DFT results

Q: What does DFT-LDA give for iodine-site tellurium (Te_I) (3-fold site) in Zr6CI12 (R-3, rhombohedral) (1 out of 24) (remark: doubtful: it includes the strain energy of another functional's geometry)?
A: The substitution energy E_sub is 0.7 eV.